Simulation summary

[PBEsol] trigonal silver fulminate (AgNCO) (R-3, No. 148), Cu_{Ag} defect, 1 out of 6: substitution energy = -0.21 eV
[r²SCAN+rVV10+SOC] GaBiTe2 (R-3m, No. 166), P_{Te} defect, 1 out of 14 (remark: doubtful): substitution energy = 0.76 eV